Computed values

- Si4C (No. 44), neutral vacant silicon site (Va_Si) (site 3 of 5), 30-atom host supercell, C-rich regime: hybrid DFT (HSE06) (remark: doubtful: it includes the strain energy of another functional's geometry) formation energy E_f 1.7 eV
- ZrTiTe3 (P21/m): PET-OMat-S (machine-learned potential) bulk modulus 45 GPa
- Tl2MnBrCl5 (I4mm): hybrid DFT (HSE06) net magnetic moment μ 0.3 μ_B/atom
- Mo4SSe3Te4 (No. 1), neutral antisite selenium on the molybdenum sublattice (Se_Mo) (next to 2 S, 2 Se and 2 Te), relative to the pure elements, supercell of 24 atoms: vdW-DF3-opt1 (remark: doubtful: it includes the strain energy of another functional's geometry) formation energy E_f 4.0 eV
- Pd3Au12In (No. 123): DFT (r2SCAN) electronic density of states near the Fermi level (within about 0.4 eV) 0.286 states/eV per atom
- HfTa3V8 (No. 156): DFT (r2SCAN) electronic density of states near the Fermi level (within about 0.4 eV) 1.219 states/eV per atom
- Hf5Ga2C3 (No. 2), neutral vacant hafnium site (Va_Hf) (site 3 of 3), calculated in a cell of 30 atoms: DFT-PBEsol electronic density of states near the Fermi level (within about 0.4 eV) 0.310 states/eV per atom
- NiZnAs (No. 129): SevenNet-l3i5 (machine-learned potential) average volume per atom 15 Å³/atom
- Cs4Mg2Cd2SbAs3 (No. 42): hybrid DFT (HSE06) calculated bandgap energy 1.1 eV
- BaCa3Ge2 (No. 26), (110) surface, 13.0 Å thick film: hybrid DFT (HSE06) calculated Eg (direct) 0.615 eV
- hafnium germanate (No. 65), (010) surface, 6.6 Å thick film: DFT-PBEsol ionisation energy 7.5 eV
- GdCuO2 (No. 166), (11-20) surface, 7.2 Å thick film: DFT (r2SCAN) ionisation energy 3.9 eV
- SrPtIn4 (No. 63), (110) surface, 8.8 Å thick film: DFT (r2SCAN) work function φ 3.4 eV
- Cs2RuF2I2Br2 (No. 69): hybrid DFT (HSE06) mean shortest distance from I to any other atom 2.715 Å
- Pt3Al2 (No. 194), (0001) surface, 13.0 Å thick film: SOGGA work function φ 4.9 eV
- CuZnBi (No. 216): DFT-PBEsol electronic density of states near the Fermi level (within about 0.4 eV) 0.326 states/eV per atom